Computed values

## BaNiGe3 (I4mm)
r²SCAN results
enthalpy of formation: -0.45 eV atom⁻¹

## Mn2VGa (Fm-3m)
r²SCAN results
enthalpy of formation: -0.31 eV atom⁻¹

## N2V3 (Pmn21, No. 31)
r²SCAN results
enthalpy of formation: -1.12 eV atom⁻¹

## CoGe2Pr (Cmcm, No. 63)
r2SCAN+rVV10 results
enthalpy of formation: -0.66 eV atom⁻¹

## N3TaZr (Pnma, No. 62)
r²SCAN results
enthalpy of formation: -1.45 eV atom⁻¹

## BaO6W2 (Cmcm, No. 63)
HSE06 results
enthalpy of formation: -2.35 eV atom⁻¹

## NiSb3Zr5 (P63/mcm, No. 193)
r²SCAN results
enthalpy of formation: -0.79 eV atom⁻¹

## BiTe3Y4 (I4/mmm, No. 139)
r2SCAN+rVV10 results
enthalpy of formation: -1.46 eV atom⁻¹

## spinel CuS4V2
r²SCAN results
enthalpy of formation: -1.00 eV atom⁻¹

## AlInO3 (P63/mmc, No. 194)
r²SCAN results
enthalpy of formation: -2.56 eV atom⁻¹

## CuSbS (Pnma)
r²SCAN results
enthalpy of formation: -0.20 eV atom⁻¹

## chalcopyrite As2MgSn
r2SCAN+rVV10 results
enthalpy of formation: -0.40 eV atom⁻¹

## monoclinic potassium hexachlorotellurate(IV)
r2SCAN+rVV10 results
enthalpy of formation: -1.52 eV atom⁻¹

## CuSn3Zr5 (P63/mcm, No. 193)
r²SCAN results
enthalpy of formation: -0.59 eV atom⁻¹

## Al5Mn3 (I4/mmm, No. 139)
r²SCAN results
enthalpy of formation: -0.28 eV atom⁻¹

## AsNiV (Pnma, No. 62)
r2SCAN+rVV10 results
enthalpy of formation: -0.53 eV atom⁻¹